At the optB88-vdW level, Ti2HfSb (P4/mmm) shows a formation energy of -0.28 eV atom⁻¹. According to MS0, TaRu3AlZn (I4/mmm) has a formation energy of -0.47 eV atom⁻¹. According to HSE, ordered Sn0.5Si0.5C (Cm) has a formation energy of 0.66 eV atom⁻¹. At the DFT-LDA level, Ba2Au3 (R-3m) shows a formation energy of -0.66 eV atom⁻¹. At the HSE level, TaCu2Al3 (P4mm) (remark: doubtful: it includes the strain energy of another functional's geometry) shows a formation energy of -0.09 eV atom⁻¹. According to r²SCAN+rVV10, Hf2IrCo3 (R-3m) (remark: doubtful: the cells may be in different spin or electronic states, so their differences needn't come from the stated change) has a formation energy of -0.49 eV atom⁻¹. According to vdW-DF, ScHf5 (P-62m) has a formation energy of -0.02 eV atom⁻¹. According to MACE-MPA-0 (machine-learned potential), VPtGa (P-62m) has a formation energy of -0.43 eV atom⁻¹. At the SOGGA level, L11 PtPd (R-3m) shows a formation energy of -0.04 eV atom⁻¹. According to r²SCAN+rVV10, ordered Sn0.25Ge0.75O2 (P2/m) has a formation energy of -1.88 eV atom⁻¹. At the GGA-PBEsol level, Ti5Mo (P-3m1) shows a formation energy of 0.01 eV atom⁻¹. According to HSE, SrCaPb2TeSeS2 (Pm) has a formation energy of -1.32 eV atom⁻¹. At the r²SCAN+rVV10 level, GeBi2STe3 (R3m) shows a formation energy of -0.25 eV atom⁻¹. At the WC level, MnNi3Ga2 (P-3m1) (remark: doubtful: it includes the strain energy of another functional's geometry) shows a formation energy of -0.33 eV atom⁻¹. According to RPA@r²SCAN, TiAgAl2 (P-6m2) has a formation energy of -0.21 eV atom⁻¹. According to HSE, HgP2 (C2/m) (remark: doubtful: it includes the strain energy of another functional's geometry) has a formation energy of 0.43 eV atom⁻¹. According to revTPSS, Y2Ag2SeS3 (Cm) (remark: doubtful: it includes the strain energy of another functional's geometry) has a formation energy of -1.31 eV atom⁻¹. At the HSE level, LaAuAl (Imm2) (remark: doubtful: it includes the strain energy of another functional's geometry) shows a formation energy of -0.82 eV atom⁻¹. At the SCAN level, Na2TiCrS4 (P2/m) (remark: doubtful: it includes the strain energy of another functional's geometry) shows a formation energy of -1.45 eV atom⁻¹. At the HSE level, KAu3S2 (P-3m1) shows a formation energy of -0.50 eV atom⁻¹. At the GAM level, BeHg3Se2Te2 (Cmm2) shows a formation energy of 0.00 eV atom⁻¹. According to DFT-LDA, SrMg2Y (P4/mmm) has a formation energy of -0.06 eV atom⁻¹. According to r²SCAN, Hf3ZnAl3Si2 (P-62m) has a formation energy of -0.49 eV atom⁻¹. According to rMS-RPBEl, TaAg3 (P-6m2) (remark: doubtful: it includes the strain energy of another functional's geometry) has a formation energy of 0.16 eV atom⁻¹.